{"compound": "Sr2RuHfO6", "space_group": "No. 123", "method": "MACE-MPA-0 (machine-learned potential)", "lowest zone-center optical phonon frequency (negative if imaginary) [cm-1]": -36.45}
{"compound": "TlIn2P3", "space_group": "No. 156", "system": "+3% strain applied along the [1-100] axis", "method": "DFT (PBEsol)", "lowest zone-center optical phonon frequency (negative if imaginary) [cm-1]": 37.09}
{"compound": "ordered AlSe0.75S0.25", "space_group": "No. 156", "system": "(0001) biaxial strain, ε = -0.5%", "method": "PET-OMAD-S+D3(BJ) (machine-learned potential)", "lowest zone-center optical phonon frequency (negative if imaginary) [cm-1]": 30.50}
{"compound": "ordered TaSi0.5Ge0.5", "space_group": "No. 25", "system": "+1% strain applied along the [010] axis", "method": "DFT (PBEsol)", "lowest zone-center optical phonon frequency (negative if imaginary) [cm-1]": 125.1}